half-Heusler NiZnSb | r2SCAN | lightness (L*) 71 | a* (CIELAB colour) 3 | b* -17 | chroma C* 17
Zr₅TiIr₆ in C2/m, #12 | r2SCAN | lightness (L*) 77 | a* (CIELAB colour) 0.00 | b* 1 | chroma C* 1
TiPd₈Ge₂ in C2/m, #12 | r2SCAN | lightness (L*) 83 | a* (CIELAB colour) -1 | b* 3 | chroma C* 3
Ta₃H₂ in C2/m, #12 | r2SCAN | lightness (L*) 77 | a* (CIELAB colour) 0.00 | b* 1 | chroma C* 1
KCuZrTe₂Se in Cmcm, #63 | r2SCAN+rVV10 | lightness (L*) 69 | a* (CIELAB colour) -1 | b* 11 | chroma C* 11
LuPd5As in P4/mmm | r2SCAN | lightness (L*) 83 | a* (CIELAB colour) -4 | b* 10 | chroma C* 11
ScHfZn3 in Cmcm | r2SCAN | lightness (L*) 74 | a* (CIELAB colour) 3 | b* 8 | chroma C* 8
Sr₂Mg₃Cd in R3̄m, #166 | r2SCAN | lightness (L*) 89 | a* (CIELAB colour) -3 | b* 18 | chroma C* 18
La₂Cu₃Zn₂ in Cmcm, #63 | r2SCAN | lightness (L*) 82 | a* (CIELAB colour) 0.00 | b* 6 | chroma C* 6
YMgZn17 in R3m | r2SCAN | lightness (L*) 87 | a* (CIELAB colour) -1 | b* -3 | chroma C* 3
CaZrZn in I4/mmm, #139 | r2SCAN | lightness (L*) 82 | a* (CIELAB colour) -4 | b* 10 | chroma C* 11
Sc₂ZrZn in Imm2, #44 | r2SCAN | lightness (L*) 79 | a* (CIELAB colour) 0.00 | b* -1 | chroma C* 1